Simulation summary

r2SCAN's bands fitted to HSE06's (with spin-orbit coupling) predicts that cubic barium aluminum niobate [Fm$\bar{3}$m, No. 225] (temperature: 600, bands: hse06, doping: 21) has a band gap (+) or band overlap (−) of the band structure used, in HSE06 with SOC of 4.46 eV.

PBEsol, at 300 K with vibrations predicts that tetragonal Y$_2$ZnGe$_2$ [P4/mbm, No. 127] has a V(300 K) from PBEsol including phonons of 20.75 Å^3/atom.

DFT-PBEsol predicts that LaZn4Ga [P-6m2] has a formation enthalpy of -0.32 eV per atom.

hybrid DFT (HSE06) predicts that monoclinic Sr$_3$As$_{10}$P$_4$ [P2$_1$/c, No. 14] has a computed energy band gap of 1.85 eV.

r2SCAN+rVV10 predicts that rhombohedral LuHCl [R$\bar{3}$m, No. 166] has an energy width ΔE of the transparent range above the lowest plasmon resonance of 1.77 eV, a hyperbolic bandwidth of 0.30 eV, a C* (CIE L*C*h) of 5, a lightness in CIE L*a*b* colour space of 60, an a* of -5 and a color coordinate b* of -2.

DFT (r2SCAN) predicts that tetragonal LiMg$_2$Pt$_2$P$_2$ [P$\bar{4}$m2, No. 115] has a CIELAB a* − b* of -10.

hybrid DFT (HSE06) gives Ca4SbCl5 [C2/m] a computed energy band gap of 1.85 eV.

DFT (LDA) gives MgSiO3 [R3c] a reflectivity at 58.4 nm (TDDFT) of 22.8 %, a reflectivity at 30.4 nm (TDDFT) of 1.05 %, an absorption length at 58.4 nm (TDDFT) of 5.8 nm and an absorption length at 30.4 nm (TDDFT) of 23.2 nm.

DFT (r2SCAN) gives tetragonal CuAl$_2$SbTe$_2$ [I$\bar{4}$m2, No. 119] a calculated density of 4.87 g/cm^3, a ΔE vs. competing phases of 25 meV per atom and a cohesive energy of 3.39 eV per atom.

DFT (r2SCAN) gives PtCdSn [P4/nmm] a solar absorptivity of a planar surface of 26 %, a plasmonic quality factor −ε$_1$/ε$_2$ at 633 nm of 1.82, a R(633 nm) of 80 %, a visible light transmittance of a film 10 nm thick of 43 %, a reflectance contrast between polarisations at 633 nm of 4 points and a ratio of the second-largest to the largest principal plasma energy of 1.

r2SCAN+rVV10 gives monoclinic CsTlF$_2$ [C2/c, No. 15] a magnetic moment per atom of 0.00 Bohr magnetons per atom.

DD-r2SCANH with spin-orbit coupling predicts that hexagonal CsCuTe [P6$_3$/mmc, No. 194] has an E$_g$^dir − E$_g$ (DD-r2SCANH) of 0.14 eV.